{"formula": "Ca2LaNi5", "sg": "#164", "xc": "r2SCAN+rVV10", "remark": "the magnetic order is undecided", "maximum on-site magnetic moment [μB]": 0.40, "magnetization [T]": 0.03, "modulus of the electron spin polarization P(EF) [%]": 9, "ferromagnetic stabilization energy relative to the lowest competing magnetic order [meV per magnetic atom]": -2}
{"formula": "MgNiP2S6", "sg": "#4", "xc": "r2SCAN+rVV10", "maximum on-site magnetic moment [μB]": 1.43, "magnetization [T]": 0.00, "ferromagnetic stabilization energy relative to the lowest competing magnetic order [meV per magnetic atom]": -2}
{"formula": "Mn2Co2PdSb2", "sg": "#115", "xc": "DFT-r2SCAN", "maximum on-site magnetic moment [μB]": 3.88, "magnetization [T]": 1.10, "modulus of the electron spin polarization P(EF) [%]": 17, "ferromagnetic stabilization energy relative to the lowest competing magnetic order [meV per magnetic atom]": 12}
{"formula": "SrRuO4", "sg": "#88", "xc": "DFT-r2SCAN", "maximum on-site magnetic moment [μB]": 0.80, "magnetization [T]": 0.00, "ferromagnetic stabilization energy relative to the lowest competing magnetic order [meV per magnetic atom]": -9}
{"formula": "CaCu5RuV6O23", "sg": "P21", "xc": "r2SCAN+U+rVV10", "maximum on-site magnetic moment [μB]": 1.91, "magnetization [T]": 0.00, "ferromagnetic stabilization energy relative to the lowest competing magnetic order [meV per magnetic atom]": -3}
{"formula": "Ba2AgRuO6", "sg": "#26", "xc": "DFT-r2SCAN", "maximum on-site magnetic moment [μB]": 1.24, "magnetization [T]": 0.00, "modulus of the electron spin polarization P(EF) [%]": 0.00, "ferromagnetic stabilization energy relative to the lowest competing magnetic order [meV per magnetic atom]": -30.9}
{"formula": "Ca7Cu8MgO16", "sg": "#115", "xc": "DFT-HSE06", "maximum on-site magnetic moment [μB]": 0.65, "magnetization [T]": 0.00}
{"formula": "MnAu3Pb2Sn2", "sg": "#164", "xc": "DFT-r2SCAN", "maximum on-site magnetic moment [μB]": 4.06, "magnetization [T]": 0.25, "modulus of the electron spin polarization P(EF) [%]": 3, "ferromagnetic stabilization energy relative to the lowest competing magnetic order [meV per magnetic atom]": 40}